Computed values

Compound & Symmetry & System & Method & Calculated electronic band gap [eV] & measured \\
\hline
Pb$_{7}$STe$_{6}$ & R$\bar{3}$m & - & GGA-PBEsol & 0.5 & - \\
cobalt platinum palladium silicide (CoPtPd$_{2}$Si$_{5}$) & P3m1 & uniaxial [0001] strain of -1.5% & rMS-RPBEl & 0.0 & - \\
indium gallium phosphide (InGa$_{3}$P$_{4}$) & P3m1 & - & r2SCAN+rVV10 & 1.3 & - \\
AgGaTe2 & I-42d & - & LDA & 0.3 & band gap 1.31 eV (chalcopyrite, 300 K, direct) \\
Hf-Ni compound Hf$_{3}$Ni & I4/mmm & - & LDA & 0.0 & - \\
orthorhombic Ni$_{2}$Si & - & uniaxial [010] strain of +1% & GGA-PBEsol & 0.0 & unstrained Ni2Si (Pnma): band gap 0 eV (metallic, no gap) \\
Ti-Sn compound Ti$_{3}$Sn & Pm$\bar{3}$m & ε$_{biax}$ = +2.4% in the (110) plane, all other strains zero & MS-B86bl & 0.0 & - \\
HfV2WO10 & P4 & at 7.5 GPa & AM05 & 1.0 & - \\
gadolinium copper phosphide (GdCu$_{2}$P$_{2}$) & I4/mmm & - & MVS & 0.0 & - \\
AsO2 & Pmna & at 3 GPa & r2SCAN+D4 & 0.0 & - \\
Al5P4Sb & R3m & - & MN12-SX & 0.6 & - \\
In$_{4}$GaB$_{2}$P$_{7}$ & Imm2 & ε$_{biax}$ = +3% in the (010) plane, all other strains zero & HSE & 1.1 & - \\